Calculated properties

[r2SCANh] Ag2CdSiTe4 [I-42m]: formation enthalpy = -0.3 eV/atom
[DFT-r2SCAN] pyrite-type MgSe2: shear modulus = 34 GPa, elastic modulus = 84 GPa